DFT results

## β-Ga2O3 (space group C2/m), Ge on Ga's site next to S on O's site
HSE06 results
remark: shallow levels aren't counted
lowest stable charge: 1 e